Simulation summary

crystal; symmetry; case; method; remark; result
InIr2Ti2; P4/mbm; neutral In antisite on the Ir site, 40-atom cell, from the pure elements; optB88-vdW; doubtful: it includes the strain energy of another functional's geometry; formation enthalpy 1.82 eV
Ni2SrSb2; P4/nmm; neutral Ni vacancy (5-fold site), 30-atom cell, from the pure elements; PET-OMat-S (machine-learned potential); -; formation enthalpy 0.51 eV
SbSeO; -; S incorporated on the Sb sublattice in a sheet, 1 in 10; mBEEF; doubtful; ionization energy 5.38 eV
Ag3Rb2CsP2; R-3m; -; TM; -; mean atomic volume 28.0 Å³/atom
RhZr6Sb2; P31m; neutral Sb vacancy, 27-atom cell, from the pure elements; r2SCAN; -; formation enthalpy 4.56 eV
LaRuPdSi2; I-4m2; -; r2SCAN+SOC; -; calculated band gap Eg 0.00 eV
NiPt4Sr2Si3; P-4m2; neutral Pt antisite on the Si site (4-fold site), 30-atom cell; r2SCAN; -; "mean radial shift ⟨Δr⟩ of the defect's first neighbours (negative if inward) 0.214 Å; largest displacement of a host atom 0.235 Å"
(1 1 0) Ga3Co2Mn surface; P4/mmm; 7.8 Å film; HSE06; doubtful: it includes the strain energy of another functional's geometry; surface energy per unit area 0.84 J/m²
Hf2Zr3TiFeSe2; Cm; -; HSEsol; -; electronic density of states near the Fermi level (within about 0.4 eV) 0.488 states/eV per atom
Hf3ZrC2N2; C2/m; (010) surface, 4.9 Å film; LDA; -; electronic density of states near the Fermi level (within about 0.2 eV) 0.425 states/eV per atom
(11-20) CrKO2 surface; P63/mmc; 7.6 Å film; HSE06; not the ground state; largest on-site spin moment 2.660 μ_B
MnPbBr4; P2/m; -; r2SCAN+rVV10; -; mean atomic volume 30.7 Å³/atom
RuCu8Al3; P3m1; neutral Cu vacancy (site 6 of 8), 36-atom cell, from the pure elements; PET-MAD-S 1.6 (machine-learned potential); -; formation enthalpy 0.55 eV
Ga3Ni2Ca3; C2/m; -; HSE06; -; electronic density of states near the Fermi level (within about 0.2 eV) 0.402 states/eV per atom
YGe2TaO8; I-4m2; -; HSE06; -; "calculated largest energy gap near the Fermi level 5.302 eV; calculated HOMO-LUMO gap 5.302 eV"
Y4AuCu2Zn; R-3m; -; LDA; -; electronic density of states near the Fermi level (within about 0.2 eV) 0.686 states/eV per atom
(1 1 0) Ti3Hf2CN4 surface; I4mm; 6.5 Å film; HSE06; doubtful: it includes the strain energy of another functional's geometry; surface energy per unit area 1.44 J/m²
ZnPdLa2; P21/m; -; optB88-vdW; -; electronic density of states near the Fermi level (within about 0.4 eV) 0.965 states/eV per atom
ordered Sn0.25Si0.75; P3m1; Al incorporated on the Sn sublattice (site 2 of 2), 1 in 8; TM; doubtful: it includes the strain energy of another functional's geometry; substitution energy E_sub 0.02 eV
AlCo4Ti3; P4/mmm; -; PBEsol; -; "electronic density of states near the Fermi level (within about 0.4 eV) 0.875 states/eV per atom; DOS spin polarization near EF 19.11 %; largest on-site spin moment 0.698 μ_B"
(1 0 1) FeMn2B2 surface; P4/mbm; 6.4 Å film; HISS; -; magnetic moment per atom 1.76 μ_B/atom
(1 1 0) Al5IrFe4 surface; P4/mmm; 6.1 Å film; HSE06; doubtful; electron work function 4.67 eV
Pd3Sr2Ge; R-3m; neutral Pd vacancy, 24-atom cell, from the pure elements; PBEsol; -; formation enthalpy 1.68 eV
Mo3W2S4Se6; Cm; neutral Se antisite on the W site (next to 2 S and 4 Se), 30-atom cell, from the pure elements; HSE06+D3(BJ); doubtful: it includes the strain energy of another functional's geometry; formation enthalpy 5.34 eV
TaVCSi; P-3m1; -; r2SCAN; -; "length of lattice vector a 3.087 Å; lattice parameter c 12.10 Å"
PbMnTeO6; P312; -; r2SCAN; not the ground state; calculated band gap Eg 1.65 eV
low-cristobalite BeF2; -; -; HSE06; -; "calculated largest energy gap near the Fermi level 10.32 eV; calculated HOMO-LUMO gap 10.32 eV"
Mg4SrGe3; P4/mmm; -; HSE06; -; electronic density of states near the Fermi level (within about 0.4 eV) 0.112 states/eV per atom
(1 0 0) GaMn2Ge surface; I4mm; 5.4 Å film; MACE-MPA-0 (machine-learned potential); -; surface energy per unit area 1.49 J/m²
PdCo2Fe2; -; (101) surface slab, about 11 Å thick (on the ordered crystal's own axes), with Mn for the outermost Co; N12; -; magnetic moment per atom 1.98 μ_B/atom
Sn4CuPd; Fmmm; Ag incorporated on the Cu sublattice, 1 in 4; LDA; doubtful: it includes the strain energy of another functional's geometry; substitution energy E_sub -0.26 eV
(1 1 0) Cu2Ag surface; I4/mmm; 5.7 Å film; vdW-DF-C09; -; electron work function 4.61 eV